DFT results

1. GaB2N2P (I-4m2): TM formation enthalpy -0.31 eV per atom
2. Cu2GeSe3 (Cmc21): r2SCAN relative energy vs. the Imm2 polymorph 11.82 meV per atom